DFT-r2SCAN predicts that YZr$_2$Ag [P4mm] has an electric field gradient V$_{zz}$ at Y of -4.72 ×10²¹ V/m², an EFG asymmetry parameter η at the Y site of 0.00, an electric field gradient V$_{zz}$ at Ag of -4.38 ×10²¹ V/m² and an EFG asymmetry parameter η at the Ag site of 0.00.